When the gas-phase dissociative ionization e⁻ + Cr(CO)4(OH2) → Cr(CO)4⁺ + H2O + 2 e⁻ is calculated with B2GP-PLYP-D3(BJ)//ωB97X-D3(BJ) (remark: not checked against measurements; a ground state's spin is unsure), the thermodynamic energy threshold E_thr at 0 K is 9.12 eV.
We ran HSE06-D3(BJ)//r2SCAN+rVV10 with a ωB97M-V cluster correction on the reaction O-GaMe2* + N2O → O-GaMe(OMe)* + N2 (oxidant's insertion; following O-H* + GaMe3 → O-GaMe2* + CH4; the grafted Ga is bonded to one O and one OH of the surface) on α-cristobalite SiO2(101) surface with 4.9 single silanol groups/nm² (1.63 nm² surface cell) (remark: not checked against measurements) and found that its energy barrier relative to the adsorbed reactants is 2.19 eV, its transition-state energy relative to the separated reactants is 1.93 eV, its back-reaction barrier from the surface-bound products is 5.45 eV and its effective barrier with desorption included (largest climb from any state to a later one along the reaction path) is 2.19 eV.
We ran DD-r2SCAN on Ag replacing Si in zinc-blende Si0.5Ge0.5 (ordered-alloy cell, N↑ − N↓ equivalent to 1 μB with defect charge 0 and 2 μB with defect charge -1) (remark: the spin is unsure) and found that its ε(−1/0) − Ev is 0.49 eV and its Ec − ε(−1/0) is 0.61 eV.
We ran RPBE on r2SCAN geometries on dissolved Hf in Os (P63/mmc) (remark: the same calculation in r2SCAN missed its lab check on differences between solutes) and found that its activation energy for vacancy-mediated diffusion at equilibrium, referenced to the most stable site is 5.63 eV.
We ran r2SCAN+rVV10 on the band of the antisymmetric Ti-N stretch of N bonded to Mo and three Ti (mixed with the antisymmetric Ti-N stretch of NH bonded to three Ti; Mo-Cl stretch of Cl bonded to Mo; one mode per cell) at the reacting site after the step N-H* + MoO2Cl2 → N-MoO2Cl* + HCl on TiN(111) with a full layer of NH in place of the next N layer (0.9 nm² supercell) (remark: not checked against measurements; an idealized termination; the product may have lower forms; less sure, as it couples to atoms that were held) and found that its infrared intensity I⊥ (per cell, field perpendicular to the surface plane) is 6.2 km/mol.
We ran r2SCAN-D4/SMD//B3LYP-D4 on breaking of the Ga–As bond in the GaAs model compound Ga(OH)2(H2O)-AsH2 by ethanoic acid under aqueous conditions (1 M etchant, 3 more waters treated explicitly, bond from the metal to the incoming group forms first) (remark: this method missed its lab check; includes the metal's uptake of water; the metal may hold too few waters) and found that its relative free energy ΔG of IM1 at 25 °C (bond still intact, new ligand other than water at the metal centre, separated reactants taken as zero) is -24.5 kJ/mol and its ΔG of TS2 vs. separated reactants (H transfer, 25 °C) is 40.3 kJ/mol.
We ran LAK on r2SCAN geometries on the F-43m ZnTe host with sodium incorporated at 3.12% of the zinc lattice positions (5.6×10²⁰ cm⁻³) (periodically repeated neutral impurity, at the pure host's r2SCAN+rVV10 lattice constants, SOC not included) (remark: the same calculation in HSE06 missed its lab check) and found that its calculated energy gap change of the dopant-free host with an equal number of holes in a homogeneous neutralizing background is 0.003 eV, its blue shift of the absorption edge of the undoped host at the same hole concentration in jellium is 0.293 eV, its hole optical mass in the jellium-doped pure host at equal carrier density is 0.530 m0 and its unscreened plasma frequency ħω_p (undoped host, same hole density, compensating jellium) is 1.20 eV.
We ran DFT (LDA) on Zn-Si co-doped wurtzite Al0.67Sc0.33N with 2.08% Zn and 2.08% Si on the cation sites (0 GPa, one Al30Sc16SiZnN48 quasirandom supercell, lowest of the unconstrained ferroelectric switching paths found, 48 formula units) (remark: not checked against measurements) and found that its energy barrier to polarisation reversal, ΔEb is 58.3 meV per formula unit.
When interstitial F in GeAsSe (Pnna) (under the most favourable growth conditions for the dopant, Δμ_F = -3.22 eV relative to the elemental phase) is calculated with r2SCAN+rVV10 with HSE06 band edges (remark: a lower state may be missing; not checked against measurements), the defect formation energy of the +3 charge state for EF at the valence band edge is 1.09 eV and the defect formation energy of the +2 charge state for EF at the valence band edge is 1.23 eV.
We ran DFT (r2SCAN) on an O atom (bonded to 1 In, 1 Ga and 1 Zn; 2.95 Å from the defect) at an O vacancy (charge 0; the missing O was bonded to 3 In and 1 Ga; nearest metals In at 1.5 Å, Ga at 1.8 Å, In at 2.3 Å, In at 2.4 Å and Zn at 3.0 Å) in amorphous indium gallium zinc oxide with an atomic ratio of In:Ga:Zn = 3:1:2 (remark: such values missed their lab check; a learned potential made the glass; it may ionize in a larger cell) and found that its C_Q(¹⁷O) is 5.90 MHz and its EFG asymmetry parameter η is 0.23.
When a free-standing 2.2 nm thick (110) film of Os2Al3 (I4/mmm) (10-layer slab at 300 K, current in the [1-1-1] direction) is calculated with PBEsol + non-self-consistent spin-orbit coupling on rescaled r2SCAN geometries (remark: not checked against measurements), the width-normalized ballistic conductance at ΔEF = -0.2 eV is 9.61 G₀/nm, the width-normalized ballistic conductance at ΔEF = -0.1 eV is 8.24 G₀/nm, the width-normalized ballistic conductance at ΔEF = +0.1 eV is 5.87 G₀/nm and the width-normalized ballistic conductance at ΔEF = +0.2 eV is 4.76 G₀/nm.
When vacancy-mediated migration of Mn in TaN (P-6m2) (substitutional on the N site, paired with V_N) is calculated with DFT (r2SCAN) (remark: this method missed its lab check), the Q at fixed vacancy concentration is 3.30 eV.
We ran ωB97M-V/SMD//B3LYP-D4 on the Ge-Ge bond-breaking step in germanium etching by aqueous F⁻ (cluster model Ge(GeH3)(OH)F-GeH3) (associative attack at 1 molar etchant, with 3 more water molecules included explicitly) (remark: this method missed its lab check) and found that its G_rel of the product complex (25 °C, reference: infinitely separated reactants) is 0.2 kJ/mol.
When an ordered monolayer of the phosphonic acid C6H6F9O3P (R-PO(OH)2 → RPO3H* + ½ H2, R = 1H,1H,2H,2H-perfluorohexyl) on pristine (111) facet of Al (3.63 molecules/nm², 1 per cell) is calculated with r2SCAN+rVV10 on rev-vdW-DF2 geometries (remark: not checked against measurements), the substrate work function before coating is 4.17 eV.
We ran HSE06 ΔSCF on r2SCAN geometries on an O atom (neighbours Ga at 1.81 Å (which has 4 O), Ga at 1.85 Å (4 O), Ga at 2.01 Å (4 O); 2.46 Å from the defect) at an O vacancy with one H 2.1 Å away (charge -1; as H on metal; the missing O was bonded to 3 Ga; the metals nearest to the vacant site are Ga at 1.4 Å, Ga at 1.6 Å, Ga at 2.2 Å, Ga at 3.2 Å and Ga at 3.6 Å) in am-Ga2O3 (remark: not checked against measurements; a learned potential made the glass; metals trap two of the electrons; without the cell's charged background, about 0.2 eV higher per unit of positive charge) and found that its O 1s XPS binding energy shift vs. the mean over O atoms in the defect-free film is -0.46 eV.
When Ti on Al's site in zinc-blende AlAs (F-43m) (charge +1) is calculated with DFT (r2SCAN), the q_Bader(As) averaged over 4 atoms 2.5 Å from the defect center is -1.74 e, the q_Bader(Al) averaged over 10 atoms 4.0 Å from the defect center is 1.98 e and the net Bader charge of one aluminum atom located 4.1 Å from the centre of the defect is 1.99 e.
When an added F atom (bonded to 1 Si at 1.61 Å; 0.4 Å into the amorphous SiO2 from the interface at the Si face (0001) of 4H-SiC) at a regular C-C bond with added 2 F (charge 0; 0.4 Å into the 4H-SiC from the interface at the Si face (0001) of 4H-SiC) in a stack of SiO2 on the polar faces of 4H-SiC (model 4) is calculated with hybrid DFT (HSE06) (remark: one small model of the interface; a bond of the stack has broken; the named bond stays whole, and another breaks), the ground-state IAO charge of F is -0.51 e.
We ran rev-vdW-DF2 on a C6H8 (1,3-cyclohexadiene) adlayer on Ir(100) (1.86 nm² cell, chd: 1,3-cyclohexadiene) and found that its surface work function at 2.1 adsorbates/nm² is 4.24 eV, its adsorbate Bader charge, averaged over the adlayer, at 2.1 adsorbates/nm² is -0.25 e, its surface work function at 2.7 adsorbates/nm² is 4.10 eV and its adsorbate Bader charge, averaged over the adlayer, at 2.7 adsorbates/nm² is -0.29 e.
We ran r2SCAN+rVV10//rev-vdW-DF2 on the reaction Mo((CH3)3CN)2Cl2* → Mo((CH3)3CN)2Cl* + Cl* on Mo(110) precovered with 5.7 CH3 per nm² (1.75 nm² surface supercell) (remark: the same calculation in rev-vdW-DF2 missed its lab check on clean surfaces' barriers; the saddle has no imaginary mode on a rigid slab; the clean surface's value is doubtful) and found that its ΔETS relative to the clean surface (gas-phase reference for both) is 3.37 eV.
We ran ωB97M-V/C-PCM//B3LYP-D4 on the HF-assisted hydrolysis of the Si-O bond of Si(OH)3-OH in aqueous solution (plus 3 explicit H2O, etchant conc. 1 M, proceeding associatively on a path other than the lowest found) (remark: this method missed its lab check) and found that its Gibbs free energy of activation ΔG‡ at 25 °C for the greatest climb from the reactants or any previously reached minimum is 90.2 kJ/mol.
When gaseous AgC10H19N2 in the saturated vapor over solid Ag2(C10H19N2)2 (C10H19N2 has SMILES CC(C)(C)N=C1CCC(C)(C)[N-]1) (molecular crystal in the P21/c structure, primitive cell of 2 formula units) is calculated with PBE0-D4//rev-vdW-DF2 (remark: the same calculation in rev-vdW-DF2 missed its lab check on differences between like compounds; melting and decomposition are ignored; this method overstates metal-organics' vapor pressures, on average over tenfold; a very soft mode may overstate the entropy and pressure), the yi at T_sat(1 Torr) is 2.1e-12.
We ran DFT (r2SCAN) on a Si dangling bond (backed by three Si, a centre of the Pb family) with added SH near the interface of SiO2 on Si0.75Ge0.25(110) pseudomorphic to Si (depth in Si0.75Ge0.25 = 0.8 Å, relative to interface 2) (remark: one site in one model; shallow levels aren't counted; a lower structure may be missing) and found that its equilibrium defect charge state across the full band gap of Si0.75Ge0.25 is 0.00 e.
When a ferroelectric Pca2_1 HfO2(001) film sandwiched between Mo(110) electrodes under short-circuit conditions (8 cation planes thick, bcc Mo strained to fit the film, abrupt single-domain model, polarization counted from cubic fluorite, with 1/2 H added for each outermost cation at its top interface, polarized toward the top interface, at the interface that the polarization points toward) is calculated with r2SCAN+rVV10 (remark: not checked against measurements), the Δz_max of the film's O beyond its outermost cations is 0.82 Å.
When an N atom (bonded to 1 N at 1.34 Å and 3 Ti at 2.03 to 2.08 Å; 2.5 Å from the defect's centre; 0.4 Å into the electrode from the electrode's outer plane) at interstitial F (2.4 Å into the electrode from the electrode's outer plane) in a stack of monoclinic ZrO2(010) between TiN(001) electrodes with 5.5 more O per nm² is calculated with r2SCAN ΔSCF (remark: atoms' shifts narrowly missed their lab check; one small model of the interface; includes a wider rearrangement of the stack; atoms move off their sites), the change in the same atom's N 1s binding energy on introducing the defect is 0.77 eV.